Relaxed structures from a DFT study of the C vacancy at the 30° Shockley partial in C (Fd-3m)

They can include metastable forms and reference structures, such as a clean host or a free molecule. Learned potentials proposed many of the starting structures, and made any amorphous part.

The defect in the dipole's cell (C575, charge -2, net moment 2 μB), relaxed in r2SCAN:
575
Lattice="13.4648 -12.3769 0.6472 12.7765 12.3769 -0.4994 0 0 10.0687" pbc="T T T"
C 7.855 5.924 -0.176
C 10.813 3.854 -0.056
C 16.625 4.377 -0.072
C 12.255 5.911 -0.054
C 16.612 5.91 -0.085
C 9.326 6.436 -0.11
C 18.056 6.429 -0.128
C 9.336 7.99 -0.093
C 9.403 1.784 -0.023
C 13.78 1.799 0.015
C 10.849 2.311 -0.016
C 15.217 2.318 -0.006
C 15.184 3.858 -0.041
C 12.267 4.369 -0.043
C 13.711 6.422 -0.049
C 13.718 7.962 -0.036
C 10.813 8.493 -0.044
C 15.169 8.47 -0.044
C 10.848 10.037 0.004
C 15.192 10.01 -0.009
C 12.324 10.548 0.03
C 8.116 -0.292 0.134
C 12.4 -0.261 0.088
C 9.508 0.238 0.077
C 13.834 0.256 0.07
C 8.142 -1.854 0.206
C 16.854 -1.783 0.179
C 18.381 -4.357 0.311
C 6.736 -3.943 0.311
C 6.735 -2.456 0.302
C 5.28 -4.431 0.374
C 19.853 -3.818 0.38
C 19.855 -2.24 0.363
C 3.85 -1.86 0.467
C 21.385 -1.738 0.58
C 3.884 -0.281 0.558
C 2.503 0.251 0.621
C 21.589 -0.232 0.746
C 2.628 1.816 0.74
C 25.871 -0.262 0.762
C 24.447 0.266 0.791
C 4.129 2.318 0.803
C 4.161 3.865 0.863
C 21.658 2.379 0.975
C 21.689 3.91 0.999
C 5.643 4.361 0.977
C 7.119 6.452 1.045
C 20.252 1.946 1.065
C 8.607 3.846 1.139
C 18.794 4.399 1.112
C 18.784 5.922 1.108
C 6.026 -0.437 1.201
C 7.183 1.746 1.155
C 8.638 2.297 1.187
C 17.39 2.328 1.212
C 13.004 3.854 1.226
C 17.357 3.868 1.175
C 10.07 4.368 1.179
C 14.452 4.369 1.216
C 10.06 5.917 1.167
C 14.438 5.907 1.205
C 11.525 6.428 1.198
C 15.886 6.42 1.185
C 11.534 7.973 1.215
C 15.889 7.953 1.194
C 12.999 8.481 1.232
C 14.583 -0.256 1.337
C 11.659 0.252 1.335
C 16.018 0.264 1.317
C 11.595 1.795 1.268
C 15.958 1.807 1.255
C 13.039 2.313 1.261
C 13.032 10.024 1.274
C 14.49 10.537 1.277
C 11.742 -10.544 1.379
C 13.202 -10.029 1.383
C 13.237 -8.486 1.427
C 14.7 -7.975 1.445
C 13.235 -3.859 1.442
C 13.203 -2.317 1.41
C 10.288 -1.816 1.418
C 14.646 -1.799 1.403
C 10.228 -0.272 1.361
C 18.887 -0.228 1.375
C 7.346 0.203 1.351
C 10.351 -7.958 1.465
C 10.355 -6.428 1.477
C 14.712 -6.43 1.465
C 11.801 -5.912 1.459
C 16.176 -5.918 1.497
C 11.79 -4.375 1.451
C 16.169 -4.37 1.489
C 8.886 -3.884 1.495
C 17.632 -3.846 1.53
C 8.861 -2.346 1.464
C 17.607 -2.297 1.486
C 6.009 -1.91 1.549
C 19.081 -1.722 1.525
C 19.117 -6.448 1.62
C 7.457 -5.941 1.558
C 7.451 -4.42 1.555
C 20.591 -4.355 1.687
C 4.557 -3.918 1.656
C 4.572 -2.394 1.671
C 22.07 -3.855 1.796
C 4.737 0.213 1.792
C 22.095 -2.302 1.851
C 23.594 -1.809 1.917
C 1.781 -0.271 1.86
C 0.362 0.258 1.894
C 23.686 -0.248 2.03
C 22.246 0.284 2.044
C 4.864 1.766 2.058
C 22.355 1.841 2.182
C 6.385 2.249 2.303
C 19.532 2.37 2.347
C 6.384 3.826 2.286
C 20.959 4.408 2.287
C 7.855 5.924 2.341
C 19.51 3.898 2.351
C 7.858 4.358 2.357
C 16.627 4.376 2.442
C 16.613 5.909 2.431
C 9.325 6.437 2.406
C 18.059 6.427 2.387
C 9.335 7.993 2.423
C 9.394 1.783 2.497
C 13.781 1.799 2.531
C 18.114 1.825 2.468
C 10.846 2.309 2.502
C 15.219 2.317 2.509
C 10.811 3.853 2.461
C 15.185 3.857 2.475
C 12.267 4.368 2.473
C 12.255 5.911 2.463
C 13.711 6.422 2.467
C 13.719 7.963 2.48
C 10.811 8.494 2.473
C 15.174 8.473 2.471
C 10.845 10.038 2.521
C 15.204 10.015 2.505
C 12.319 10.548 2.547
C 13.909 -10.551 2.627
C 12.407 -0.261 2.603
C 16.731 -0.241 2.602
C 9.469 0.24 2.607
C 13.84 0.256 2.585
C 18.15 0.273 2.561
C 11.029 -10.024 2.664
C 15.384 -10.036 2.653
C 11.062 -8.482 2.703
C 15.422 -8.493 2.704
C 12.516 -7.97 2.696
C 12.526 -6.429 2.713
C 9.627 -5.923 2.75
C 13.981 -5.915 2.718
C 9.617 -4.39 2.741
C 13.971 -4.373 2.711
C 11.056 -3.866 2.71
C 15.424 -3.857 2.724
C 11.026 -2.326 2.678
C 15.39 -2.315 2.686
C 8.119 -1.836 2.727
C 12.462 -1.805 2.656
C 16.836 -1.786 2.694
C 8.025 -0.301 2.661
C 16.898 -7.988 2.755
C 8.182 -6.447 2.792
C 16.91 -6.435 2.775
C 18.381 -5.921 2.842
C 18.379 -4.358 2.827
C 6.717 -3.902 2.832
C 6.702 -2.356 2.823
C 5.277 -4.423 2.89
C 19.852 -3.823 2.897
C 19.853 -2.251 2.88
C 3.885 -1.859 2.98
C 21.371 -1.764 3.107
C 3.989 -0.302 3.062
C 2.55 0.246 3.119
C 25.859 -0.261 3.278
C 21.494 -0.218 3.316
C 24.432 0.268 3.312
C 2.639 1.811 3.251
C 4.134 2.31 3.315
C 4.163 3.862 3.377
C 21.66 2.373 3.493
C 21.677 3.898 3.518
C 5.644 4.36 3.493
C 20.227 0.407 3.617
C 20.237 1.861 3.591
C 18.79 4.4 3.633
C 18.783 5.923 3.626
C 7.12 6.451 3.563
C 7.161 1.739 3.682
C 8.632 2.291 3.707
C 17.382 2.333 3.728
C 8.603 3.842 3.657
C 13.004 3.854 3.742
C 17.354 3.87 3.695
C 10.069 4.366 3.696
C 14.451 4.369 3.732
C 10.06 5.916 3.683
C 14.438 5.906 3.721
C 11.525 6.427 3.714
C 15.885 6.419 3.702
C 11.536 7.971 3.73
C 15.887 7.951 3.711
C 13 8.481 3.747
C 18.936 -0.21 3.833
C 11.662 0.252 3.844
C 15.999 0.263 3.842
C 11.596 1.796 3.783
C 15.951 1.808 3.776
C 13.039 2.313 3.777
C 13.035 10.024 3.787
C 14.494 10.537 3.788
C 11.736 -10.544 3.897
C 13.198 -10.029 3.9
C 13.235 -8.486 3.944
C 13.2 -2.319 3.928
C 10.29 -1.816 3.93
C 14.642 -1.801 3.922
C 10.235 -0.27 3.869
C 14.574 -0.256 3.864
C 7.271 0.202 3.936
C 10.345 -7.966 3.983
C 14.699 -7.974 3.962
C 10.352 -6.432 3.995
C 14.711 -6.43 3.982
C 11.799 -5.916 3.976
C 16.176 -5.917 4.014
C 11.788 -4.377 3.969
C 16.168 -4.369 4.006
C 8.887 -3.885 4.006
C 13.233 -3.86 3.96
C 17.631 -3.845 4.046
C 8.863 -2.347 3.975
C 17.602 -2.295 4
C 19.061 -1.743 4.032
C 19.118 -6.449 4.137
C 7.456 -5.942 4.066
C 7.451 -4.421 4.061
C 20.591 -4.357 4.205
C 4.553 -3.921 4.177
C 4.562 -2.401 4.206
C 5.983 -1.907 4.159
C 22.072 -3.857 4.316
C 22.098 -2.302 4.372
C 23.601 -1.811 4.438
C 1.793 -0.272 4.364
C 4.659 0.219 4.375
C 0.372 0.258 4.398
C 5.971 -0.434 4.522
C 23.706 -0.25 4.566
C 22.28 0.286 4.615
C 4.843 1.775 4.586
C 22.358 1.844 4.708
C 6.378 2.26 4.823
C 6.381 3.829 4.804
C 20.957 4.411 4.806
C 19.522 2.376 4.89
C 19.51 3.902 4.876
C 7.857 4.358 4.874
C 7.856 5.922 4.857
C 16.611 5.911 4.948
C 9.327 6.435 4.922
C 18.055 6.429 4.904
C 9.339 7.988 4.939
C 9.403 1.784 5.011
C 13.777 1.8 5.05
C 18.111 1.83 4.988
C 10.849 2.311 5.018
C 15.213 2.319 5.027
C 10.813 3.854 4.978
C 15.182 3.858 4.992
C 12.268 4.368 4.99
C 16.622 4.379 4.96
C 12.256 5.91 4.98
C 13.711 6.421 4.984
C 13.718 7.962 4.997
C 10.816 8.49 4.989
C 15.17 8.47 4.988
C 10.855 10.033 5.036
C 15.193 10.01 5.024
C 13.914 -10.551 5.139
C 12.398 -0.261 5.123
C 16.75 -0.243 5.117
C 9.509 0.238 5.111
C 13.83 0.256 5.105
C 18.175 0.282 5.075
C 12.331 10.546 5.062
C 11.033 -10.023 5.185
C 15.387 -10.037 5.166
C 11.063 -8.482 5.222
C 15.424 -8.493 5.219
C 12.517 -7.97 5.213
C 12.526 -6.429 5.23
C 13.981 -5.915 5.235
C 13.971 -4.373 5.228
C 11.054 -3.866 5.227
C 15.425 -3.857 5.242
C 11.023 -2.325 5.196
C 15.39 -2.314 5.204
C 8.142 -1.854 5.239
C 12.458 -1.805 5.175
C 16.838 -1.787 5.212
C 8.117 -0.292 5.168
C 16.899 -7.989 5.27
C 8.18 -6.44 5.309
C 16.911 -6.436 5.291
C 9.625 -5.921 5.267
C 9.614 -4.388 5.258
C 18.379 -4.358 5.344
C 6.736 -3.944 5.344
C 6.735 -2.456 5.336
C 18.382 -5.922 5.359
C 5.28 -4.431 5.406
C 19.854 -3.824 5.415
C 19.85 -2.248 5.398
C 3.851 -1.86 5.499
C 21.374 -1.764 5.632
C 3.885 -0.281 5.59
C 2.506 0.251 5.653
C 25.885 -0.263 5.792
C 24.47 0.264 5.825
C 2.629 1.816 5.773
C 4.129 2.318 5.837
C 21.514 -0.213 5.885
C 4.161 3.865 5.897
C 21.669 2.383 6.02
C 21.681 3.907 6.038
C 5.644 4.361 6.012
C 20.228 1.908 6.146
C 18.785 4.418 6.148
C 18.78 5.934 6.143
C 7.121 6.45 6.079
C 6.026 -0.437 6.234
C 7.183 1.746 6.189
C 8.639 2.296 6.222
C 17.375 2.34 6.246
C 8.607 3.845 6.173
C 17.35 3.878 6.21
C 10.07 4.367 6.213
C 10.061 5.915 6.201
C 14.438 5.908 6.239
C 11.526 6.426 6.232
C 15.885 6.421 6.219
C 11.538 7.97 6.249
C 15.888 7.954 6.227
C 11.594 1.796 6.303
C 15.948 1.811 6.292
C 13.038 2.313 6.296
C 13.004 3.855 6.26
C 14.45 4.37 6.251
C 13.001 8.48 6.266
C 13.037 10.023 6.307
C 14.494 10.537 6.31
C 11.752 -10.543 6.412
C 13.207 -10.028 6.416
C 13.201 -2.318 6.445
C 14.643 -1.8 6.439
C 10.228 -0.271 6.396
C 14.575 -0.256 6.378
C 18.891 -0.207 6.363
C 7.346 0.203 6.385
C 11.658 0.252 6.371
C 16.002 0.265 6.355
C 13.239 -8.485 6.46
C 10.349 -7.962 6.501
C 14.701 -7.974 6.479
C 10.353 -6.429 6.512
C 14.713 -6.43 6.499
C 11.8 -5.914 6.493
C 16.177 -5.918 6.531
C 11.788 -4.376 6.485
C 16.168 -4.369 6.523
C 8.886 -3.883 6.529
C 13.234 -3.859 6.477
C 8.861 -2.346 6.498
C 17.6 -2.298 6.519
C 10.288 -1.816 6.453
C 20.22 0.433 6.473
C 7.455 -5.937 6.593
C 7.45 -4.418 6.589
C 17.631 -3.846 6.564
C 6.009 -1.909 6.583
C 19.058 -1.748 6.553
C 19.118 -6.449 6.655
C 20.595 -4.36 6.721
C 4.557 -3.916 6.689
C 4.572 -2.393 6.704
C 22.079 -3.865 6.83
C 4.737 0.213 6.826
C 22.112 -2.317 6.885
C 23.617 -1.819 6.949
C 1.789 -0.271 6.893
C 0.376 0.258 6.927
C 23.749 -0.255 7.062
C 22.363 0.273 7.119
C 4.864 1.766 7.092
C 22.391 1.852 7.221
C 6.385 2.249 7.337
C 6.385 3.826 7.321
C 20.96 4.422 7.323
C 19.511 2.447 7.399
C 19.503 3.937 7.388
C 7.858 4.358 7.391
C 7.856 5.922 7.375
C 9.328 6.434 7.44
C 18.056 6.436 7.423
C 9.394 1.783 7.532
C 18.102 1.848 7.504
C 10.846 2.309 7.537
C 15.216 2.319 7.546
C 10.811 3.853 7.496
C 15.183 3.859 7.511
C 12.267 4.368 7.508
C 16.623 4.38 7.479
C 12.256 5.911 7.498
C 16.611 5.914 7.466
C 13.712 6.422 7.502
C 9.34 7.986 7.458
C 13.72 7.963 7.515
C 10.816 8.489 7.507
C 15.175 8.473 7.506
C 15.206 10.015 7.54
C 12.406 -0.26 7.64
C 16.736 -0.241 7.638
C 9.469 0.24 7.642
C 13.838 0.257 7.623
C 18.134 0.287 7.588
C 13.78 1.8 7.568
C 10.856 10.032 7.555
C 12.329 10.546 7.581
C 13.916 -10.55 7.66
C 11.05 -10.017 7.698
C 15.387 -10.035 7.686
C 11.071 -8.477 7.738
C 15.424 -8.491 7.738
C 12.521 -7.967 7.73
C 12.528 -6.427 7.747
C 13.972 -4.372 7.745
C 11.057 -3.865 7.744
C 11.026 -2.325 7.713
C 15.391 -2.313 7.723
C 12.461 -1.805 7.692
C 16.839 -1.786 7.732
C 8.025 -0.301 7.696
C 16.899 -7.987 7.789
C 8.184 -6.439 7.826
C 16.912 -6.434 7.809
C 9.628 -5.919 7.784
C 13.983 -5.914 7.752
C 9.618 -4.388 7.775
C 15.426 -3.856 7.759
C 8.119 -1.835 7.762
C 18.383 -5.921 7.876
C 5.276 -4.418 7.925
C 18.382 -4.358 7.862
C 6.716 -3.899 7.866
C 19.859 -3.827 7.93
C 6.701 -2.354 7.857
C 19.863 -2.258 7.913
C 3.886 -1.859 8.015
C 21.404 -1.776 8.136
C 3.99 -0.301 8.098
C 2.553 0.246 8.155
C 20.283 0.429 8.23
C 25.882 -0.262 8.312
C 21.603 -0.221 8.336
C 24.471 0.266 8.344
C 2.64 1.811 8.286
C 4.134 2.31 8.35
C 4.164 3.862 8.412
C 21.684 2.391 8.52
C 21.689 3.913 8.55
C 5.645 4.36 8.528
C 20.262 1.901 8.576
C 7.121 6.451 8.597
C 7.161 1.739 8.716
C 8.632 2.291 8.741
C 8.603 3.842 8.692
C 17.354 3.876 8.731
C 10.069 4.366 8.731
C 18.788 4.418 8.669
C 10.06 5.915 8.719
C 18.781 5.934 8.662
C 15.884 6.42 8.738
C 15.887 7.952 8.747
C 18.99 -0.201 8.827
C 11.596 1.796 8.819
C 15.954 1.809 8.813
C 13.039 2.313 8.812
C 17.384 2.335 8.77
C 13.004 3.855 8.778
C 14.451 4.369 8.768
C 14.437 5.907 8.757
C 11.526 6.426 8.75
C 11.536 7.971 8.767
C 13.001 8.481 8.784
C 13.036 10.024 8.824
C 14.495 10.537 8.825
C 11.753 -10.542 8.931
C 13.207 -10.026 8.935
C 10.235 -0.27 8.904
C 14.581 -0.256 8.9
C 11.662 0.252 8.88
C 16.013 0.266 8.88
C 13.24 -8.484 8.978
C 10.353 -7.958 9.016
C 14.702 -7.972 8.997
C 10.355 -6.427 9.029
C 14.714 -6.428 9.017
C 11.802 -5.912 9.011
C 16.178 -5.915 9.049
C 11.79 -4.375 9.003
C 16.171 -4.366 9.04
C 8.887 -3.883 9.04
C 13.235 -3.858 8.994
C 8.863 -2.345 9.01
C 13.202 -2.317 8.963
C 17.613 -2.289 9.034
C 10.29 -1.815 8.964
C 14.645 -1.799 8.958
C 7.271 0.202 8.97
C 7.457 -5.936 9.101
C 7.451 -4.418 9.096
C 17.638 -3.841 9.08
C 19.087 -1.738 9.065
C 19.118 -6.449 9.171
C 20.594 -4.357 9.241
C 4.553 -3.92 9.213
C 4.562 -2.4 9.242
C 5.983 -1.906 9.194
C 22.077 -3.861 9.349
C 22.108 -2.314 9.404
C 1.794 -0.271 9.402
C 4.659 0.219 9.411
C 0.374 0.258 9.436
C 23.608 -1.812 9.465
C 5.97 -0.434 9.558
C 23.726 -0.248 9.573
C 22.299 0.285 9.628
C 4.843 1.775 9.621
C 22.369 1.85 9.738
C 6.381 3.829 9.839
C 20.963 4.415 9.837
C 6.378 2.261 9.858
C 19.55 2.357 9.912
C 19.52 3.902 9.891
C 7.857 4.359 9.909
C 18.136 1.827 10.02
C 16.789 -0.241 10.145
C 18.265 0.294 10.125
C 13.916 -10.551 10.176
C 11.038 -10.019 10.216
C 15.388 -10.037 10.202
C 12.519 -7.967 10.247
C 11.024 -2.325 10.23
C 15.398 -2.31 10.238
C 12.459 -1.805 10.209
C 11.068 -8.478 10.255
C 15.425 -8.493 10.254
C 16.899 -7.989 10.305
C 8.182 -6.438 10.342
C 12.528 -6.427 10.264
C 16.912 -6.435 10.325
C 9.627 -5.919 10.301
C 13.983 -5.913 10.27
C 9.616 -4.387 10.293
C 13.973 -4.371 10.262
C 11.056 -3.864 10.262
C 15.429 -3.854 10.276
C 18.382 -5.921 10.393
